orthorhombic ZrAl (#63), O at a vacancy of Al near Al on Zr's site by PBEsol (remark: not checked against measurements; may not be converged with the cell's size; may depend on the cell's size) → formation energy relative to that of interstitial O next to a vacancy of Zr -0.79 eV